Calculated properties

Nb1 Pd3 Ta1 (Cmcm, orthorhombic) was studied in GGA-PBEsol, where its volume per atom equals 15.5 Å^3/atom.
Within r²SCAN, Au1 Bi1 Rb2 (Cmcm, orthorhombic) (remark: doubtful) is found to have a directional harmonic mean hole mass ⟨1/mh*⟩⁻¹ of 1.377 mₑ.
C4 V3 W1 (P-6m2, hexagonal) was studied in PET-OMAD-S (machine-learned potential) (remark: without LO-TO splitting), where its highest Γ-point phonon frequency equals 683 cm-1.
Within LDA, Cs1 K1 Li2 Se2 (P4mm, tetragonal) is found to have an enthalpy of formation of -1.25 eV per atom.
Ge3Si (P-4m2) (at 8 GPa) was studied in GGA-PBEsol (remark: doubtful: the gap is so narrow that the bands may be inverted), where its directional harmonic mean hole mass ⟨1/mh*⟩⁻¹ equals 0.130 mₑ.
Within GGA-PBEsol, Ca1 Cd1 Cl2 O2 Pb1 (Cm, monoclinic) is found to have a static dielectric constant ε0 of 15.2.
RuPtCuAl (F-43m) was studied in N12 (remark: without LO-TO splitting), where its highest Γ-point phonon frequency equals 286 cm-1.
P1 Pb1 (P-3m1, trigonal) was studied in HSE, where its calculated band gap Eg equals 0.00 eV.